Q: What does DFT-HSE06 give for an In vacancy complexed with the F interstitial (V$_\text{In}$–F$_\text{i}$) in bixbyite indium(III) oxide (remark: v_In–F_i(-2) can rearrange into a lower defect; the host may rearrange around v_In–F_i(-2); v_In–F_i can rearrange into a lower defect; shallow levels aren't counted)?
A: The q$_{min}$ (most negative stable charge) is -2 e.

Q: What does DFT-r2SCAN give for the (01$\bar{1}$5) facet of AuScO$_{2}$ [No. 166] (outermost layer half a plane of Au, subsurface O, from the bulk band edges)?
A: The valence band maximum below the vacuum level is 4.80 eV.

Q: What does DFT-HSE06 give for interstitial O (O$_\text{i}$) in alpha-cristobalite germania [No. 92] (remark: further charges may be stable)?
A: The ε(2+/+) − E$_{v}$ is 0.74 eV, the E$_{c}$ − ε(2+/+) is 4.71 eV, the ε(+/0) − E$_{v}$ is 1.70 eV, the donor ionization energy (+/0) is 3.74 eV, the ε(0/2−) − E$_{v}$ is 3.73 eV and the E$_{c}$ − ε(0/2−) is 1.72 eV.

Task: estimate the DFT-r2SCAN result for the (0001) surface of ZrNiAl [P-62m] (ending in Ni2Al3 over Zr3Ni and, on the other side, ending in Zr3Ni over Ni2Al3).
Answer: surface energy averaged over both terminations 2.17 J m-2 and half the trace of the mean surface stress tensor (tensile positive) 2.6 N/m

Q: What does r2SCAN+rVV10 give for the (40$\bar{1}$) facet of Ti$_{2}$TeSe$_{6}$ [No. 12] (outermost layer Se, subsurface Ti and, on the other side, outermost layer Se, subsurface Te)?
A: The surface energy averaged over both terminations is 0.30 J m-2 and the half the trace of the mean surface stress tensor (tensile positive) is 0.1 N/m.

Q: What does DFT-r2SCAN give for the (010) surface of BeGeN2 [Pna21] (ending in BeGeN2 over BeGeN2)?
A: The specific surface energy is 2.13 J m-2.

Q: What does DFT-r2SCAN give for smithsonite (ZnCO3) [R-3c]?
A: The formation enthalpy is -1.57 eV per atom.
In experiments on ZnCO3 (R-3c), the formation enthalpy is -194.2 kcal/mol (precipitated).

Task: estimate the DFT-r2SCAN result for VSbO4 [I41md].
Answer: formation enthalpy -2.08 eV per atom

Q: What does DFT-HSE06 give for the (10$\bar{1}$0) facet of Mg$_{2}$CdO$_{3}$ [No. 164] (outermost layer O (out of MgO), subsurface Mg (out of MgO) and CdO, from the bulk band edges)?
A: The valence band maximum below the vacuum level is 8.80 eV.

Task: estimate the DFT-HSE06 result for interstitial O (O$_\text{i}$) in pyrochlore scandium disilicate [No. 227] (remark: further charges may be stable).
Answer: ε(0/2−) − E$_{v}$ 3.24 eV and E$_{c}$ − ε(0/2−) 2.43 eV

Task: estimate the DFT-HSE06 result for the (221) facet of ordered Sr$_{0.75}$Ca$_{0.25}$O [No. 65] (outermost layer Sr$_{2}$O$_{2}$, subsurface SrCaO$_{2}$, from the bulk band edges).
Answer: valence band maximum below the vacuum level 4.56 eV

Task: estimate the r2SCAN+U result for a configurationally random alloy of LaTi$_{x}$Y$_{1-x}$O$_{3}$ (x = 0.125) [No. 62].
Answer: mixing energy per atom (ΔE$_{mix}$) 11.8 meV atom⁻¹, solid-solution interaction parameter W 0.540 eV per shared site, crystal density 6.01 g/cm3 and departure of the cell volume from Vegard's law (positive if larger) 0.2 %

Task: estimate the DFT-r2SCAN result for the (111) surface of cubic Sc2O3 [Ia-3] (ending in 3 O over 3 O and 3 O).
Answer: energy of filled surface states above the top of the valence band 0.37 eV and direction-averaged surface stress (tensile positive) 1.5 N/m

Q: What does DFT-HSE06 give for Fe replacing Ga complexed with Si replacing Ga (Fe$_\text{Ga}$–Si$_\text{Ga}$) in wurtzite gallium(III) nitride?
A: The binding energy E$_{b}$ for Fe$_\text{Ga}$ (q = 0) + Si$_\text{Ga}$ (q = +1) → (Fe$_\text{Ga}$-Si$_\text{Ga}$) (q = +1) (positive if bound) is 0.03 eV and the binding energy E$_{b}$ for Fe$_\text{Ga}$ (q = -1) + Si$_\text{Ga}$ (q = +1) → (Fe$_\text{Ga}$-Si$_\text{Ga}$) (q = 0) (positive if bound) is 0.60 eV.

Q: What does DFT-r2SCAN give for the (01-12) surface of PbPtF6 [R-3m] (ending in F over 2 F, from the bulk band edges)?
A: The electron affinity (EA) is 6.01 eV.

Q: What does DFT-r2SCAN give for a neutral Sn vacancy (V$_\text{Sn}$) in CaRu$_{4}$Sn$_{6}$ [No. 121] (site 8i at 0.18 0.18 0.71, Sn-rich)?
A: The ΔE$_{f}$ is 2.86 eV.

Q: What does DFT-HSE06 give for the (110) surface of double perovskite Ba2NiMoO6 [Fm-3m] (ending in 2 O over Ba2NiMoO2, from the bulk band edges)?
A: The valence band maximum below the vacuum level is 6.97 eV.

Q: What does PBE0 give for Sr replacing Hf complexed with Y replacing Hf (Sr$_\text{Hf}$–Y$_\text{Hf}$) in monoclinic hafnia [No. 14] (remark: the host may rearrange around Sr_Hf–Y_Hf(0); the host may rearrange around Sr_Hf–Y_Hf(-1))?
A: The acceptor ionization energy (0/−) is 1.04 eV.

Q: What does DFT-HSE06 give for the (010) facet of MgZn$_{2}$O$_{3}$ [No. 44] (outermost layer ZnO, subsurface MgO, from the bulk band edges)?
A: The valence band maximum below the vacuum level is 7.18 eV.

Task: estimate the DFT-r2SCAN result for the (001) facet of La$_{5}$Ni$_{2}$Al$_{3}$ [No. 63] (outermost layer Ni, subsurface La$_{2}$Al$_{2}$).
Answer: work function Φ 3.10 eV

Task: estimate the DFT-r2SCAN result for Al in dilute solid solution in Ta$_{3}$S$_{2}$ [No. 39] (remark: it replaces Ta; with a chemical potential of -0.21 eV for the replaced atom).
Answer: heat of solution ΔH$_{sol}$ from the pure element -0.02 eV

Q: What does DFT-r2SCAN give for the (01-12) surface of RbK2TbV2O8 [P-3m1] (ending in O over KO, from the bulk band edges) (remark: 4f levels left out)?
A: The valence band maximum below the vacuum level is 6.74 eV.

Task: estimate the r2SCAN with HSE06 band edges result for Li replacing Be (Li$_\text{Be}$) in Na$_{2}$BeSiO$_{4}$ [No. 14] (in the growth that favours it most) (remark: further charges may be stable).
Answer: defect formation energy of the +1 charge state for E$_{F}$ at the valence band edge 2.09 eV, defect formation energy of the 0 charge state for E$_{F}$ at the valence band edge 1.10 eV and defect formation energy of the -1 charge state for E$_{F}$ at the valence band edge 3.20 eV

Task: estimate the r2SCAN+rVV10 result for CrTeSe [No. 12].
Answer: exfoliation energy normalised by in-plane area 21.8 meV/Å², exfoliation energy per atom 82 meV atom⁻¹, exfoliation energy E$_{exf}$ referenced to a more stable stacking sequence 25.8 meV/Å², monolayer density of states at the Fermi level 0.51 per eV per atom and monolayer work function 5.66 eV